Computed values

We ran hybrid DFT (HSE06) on a platinum-on-silicon substitution in 3C-silicon carbide in F4̄3m (polytype: 3C, defect charge: +1, total spin: 1/2, approx. defect point group: C1) and found that its total spin-up minus spin-down population of the C atoms is 0.58 electrons, its total spin-up minus spin-down population of the Pt atoms is 0.28 electrons and its total spin-up minus spin-down population of the Si atoms is 0.13 electrons.

We ran DD-PBE0 on HSE06 geometries on a platinum substitutional in cubic diamond (carbon) (spin-3/2 center with charge -1 and near-Td symmetry) and found that its total spin-up minus spin-down population of the C atoms is 2.11 electrons and its total spin-up minus spin-down population of the Pt atoms is 0.89 electrons.